DFT results

| Crystal | Symmetry | Functional | Photon energy at which the absorption coefficient reaches 10 μm⁻¹ [eV] | 589 nm reflectivity [%] | Refractive index at 589 nm | Extinction coefficient k at 589 nm | Refractive index at 193 nm | Extinction coefficient k at 193 nm | measured |
|---|---|---|---|---|---|---|---|---|---|
| Ta2O5 (tantala) | C2/m, #12 | DFT (PBEsol) | 3.754 | 12.97 | 2.126 | 0.000 | 1.924 | 1.260 | Ta2O5 (phase not stated): refractive index = 2.24 (single crystal, at 514.5 nm) |
| GeF4 | I-43m | AK13 | 8.192 | 1.751 | 1.305 | 0.000 | 1.388 | 0.000 | - |